Computed values

With PET-MAD, by classical dynamics, we obtain for monoclinic K2Cu10S7 [C2] (element: Cu, temperature: 600, vacancies: 0) an activation energy of copper self-diffusion in the pristine crystal from universal-potential molecular dynamics of 0.28 eV.

With DFT-r2SCAN, we obtain for rhombohedral Er2ScNi2 [R-3] a volume per atom of 20.2 Å3/atom.

With DFT-r2SCAN, we obtain for rhombohedral RhIrCu2 [R-3m] a volume per atom of 13.0 Å3/atom.

Calculations on Ba2IrI2 [P-3m1] with vdW-DF-cx yield a volume per atom of 41.4 Å3/atom.

With DD-r2SCANH, we obtain for Na3MgH5 [P4/mbm] a calculated energy gap of 5.91 eV.

Calculations on HfTiN2 [I41/amd] with DFT-r2SCAN yield a crystal density of 9.91 g/cm^3, an energy relative to competing phases of 39 meV per atom, a cohesive energy E_c of 7.05 eV/atom and a DOS(E_F) of 0.38 per eV per atom.

With DFT-r2SCAN, we obtain for CsRb3Nb4Cl24 [P2] a formation energy per atom of -1.77 eV/atom.

Calculations on tetragonal Rb3Hg2Cl7 [I4/mmm] with r2SCAN+rVV10 yield a formation energy per atom of -1.58 eV/atom.